Calculated properties

r²SCAN+U run on monoclinic FeRhF8 (space group C2/m) finished: site magnetic moment (max.) = 4.07 μ_B, saturation magnetization = 0.00 T, energy by which FM order is favored over the best competing order = -45 meV per magnetic atom
r²SCANh run on rhombohedral AlSbTe (space group R3) finished: calculated energy band gap = 2.32 eV